crystal	system	method	remark	Al 2p3/2 core-level shift with respect to the substrate line [eV]
bare alpha-Al2O3 (0001)	surface Al atom (bonded to 3 O, and to Cl of the adsorbate; 0.4 Å above the adsorbate-free surface's top heavy atom) beside reacted WOCl4 (split into Cl2OW (on Al and O) and 2 × Cl (on Al)), 0.73 nm⁻² coverage	HSE06 ΔSCF on r2SCAN+rVV10 geometries	its lab check passed, but had no case like this; other products may be lower	0.46